crystal & theory & remark & result \\
\hline
reaction Ta(N(CH3)2)2(NH)* → Ta(N(CH3)2)(NH)* + N(CH3)2* on N-terminated ε-TaN(10-11) & RPBE//rev-vdW-DF2 & this method puts whole depositions too far uphill & ΔE of reaction with adsorbates at infinite separation 0.43 eV \\
asymmetric 43.2° grain boundary (5 -8 4)/(-10 -2 1) (Σ35) in L12 Al3Sc & DFT-r2SCAN & - & r_max of the interstitial voids (to the nearest nucleus) 2.41 Å \\